First-principles data

Crystal  Space group  System  Functional  Remark  E_form [eV atom⁻¹]
ordered Cs0.5Rb0.5O  Pmmn  superlattice with a 1 + 1 repeat  PBEsol  -  -1.11
L12 Ni3Pt  Pm-3m  -  SCAN  doubtful: it includes the strain energy of another functional's geometry  -0.13
Zr2Ti2NbWN6  P3m1  2 + 2 superlattice  RPBE  doubtful: it includes the strain energy of another functional's geometry  -1.28
Pb2CSi  R3m  -  PET-MAD-S 1.6 (machine-learned potential)  -  1.06
ordered InP0.5As0.5  P-4m2  -  PET-MAD-S 1.6+D3(BJ) (machine-learned potential)  -  -0.36
ordered NbMo0.5W0.5SSe3  Pm  superlattice with a 2 + 2 repeat  PBE  doubtful: it includes the strain energy of another functional's geometry  -0.79
Ti2HfSiS8  Pmmm  superlattice with a 1 + 1 repeat  PET-OMAD-S (machine-learned potential)  -  -1.07
HfSe2  -  isolated sheet  LDA  doubtful: it includes the strain energy of another functional's geometry  -1.13
Al3AsSb2  P3m1  -  revPBE+D3(BJ)  doubtful: it includes the strain energy of another functional's geometry  -0.08
ordered In0.5Ga0.5Se0.5S0.5  P21  superlattice with a 2 + 2 repeat  PBE  doubtful: it includes the strain energy of another functional's geometry  -0.47
ordered Hf0.5Zr0.5STe  Pm  -  LDA  doubtful: it includes the strain energy of another functional's geometry  -1.26
CdMgZn2S4  P3m1  -  PBEsol  -  -0.89
SnSb2Se2Te2  -  isolated sheet  r2SCAN  doubtful: it includes the strain energy of another functional's geometry  -0.21
ordered Cd0.25Hg0.25Zn0.5Se0.5Te0.5  Pmm2  superlattice with a 1 + 1 repeat  PBEsol  -  -0.41
FeI2  -  isolated sheet  PET-OMat-S (machine-learned potential)  doubtful: it includes the strain energy of another functional's geometry  -0.22
TiPtSiGe  Pm  1 + 1 superlattice  optB88-vdW  -  -0.48